When a neutral copper vacancy (V$_\text{Cu}$) (9-fold site) in LaCu$_{4}$Ga$_{6}$ (P$\bar{6}$m2) (33-atom simulation cell, with respect to the elemental phases) is calculated with r2SCAN meta-GGA, the formation enthalpy is 0.43 eV.
We ran DFT (PBEsol) on a neutral hafnium-on-zirconium antisite (Hf$_\text{Zr}$) in Y$_{2}$HfZrN$_{4}$ (P2/m) (64-atom simulation cell, with respect to the elemental phases) and found that its formation enthalpy is -0.02 eV.
When a neutral O interstitial in NaBe4As3 (R-3m) (32-atom cell, from the pure elements) is calculated with DFT (PBEsol), the formation enthalpy is -2.25 eV.
When a neutral Cd vacancy in CdZn2Se3 (I-4m2) (30-atom cell, from the pure elements) is calculated with PBEsol+D3(BJ) (remark: doubtful: it includes the strain energy of another functional's geometry), the formation enthalpy is 3.24 eV.